Simulation summary

r²SCAN run on Na6OTe2 (Fm-3m) finished: m_e* = 0.21 mₑ